crystal, symmetry, theory, remark, result
SnCoDy, "Pnma, orthorhombic", PBEsol, 4f moments left out; the magnetic order is undecided, magnetic moment 0.00 μB per atom
Nb6Si5, "Ibam, orthorhombic", r2SCAN, -, shear elastic modulus 116 GPa; Young's modulus (Y) 290 GPa
PtCd2In, P63/mmc, r2SCAN+rVV10, -, magnetic moment 0.00 μB per atom
MoTiSi, "Pnma, orthorhombic", r2SCAN, -, shear elastic modulus 108 GPa; Young's modulus (Y) 274 GPa
AlIn7As8, "F-43m, cubic", r2SCAN, -, volume 27.7 Å3/atom
GaNi2Y, "Pnma, orthorhombic", r2SCAN+rVV10, -, compression modulus 119 GPa
Rh6Mg5Sb, "Immm, orthorhombic", r2SCAN+rVV10, -, shear elastic modulus 84 GPa; Young's modulus (Y) 210 GPa
chromium antimonate, "Cmmm, orthorhombic", r2SCAN+U, -, ΔG_OH* 1.04 eV; OER overpotential 0.46 V; ΔG(OH* → O*) 1.09 eV; abs(ΔG_O* − ΔG_OH* − 1.6 eV) 0.51 eV